First-principles data

crystal & symmetry & theory & theoretical minimum direct band gap [eV] \\
\hline
RbNa$_{2}$As & R$\bar{3}$m, no. 166 & r²SCAN & 0.461 \\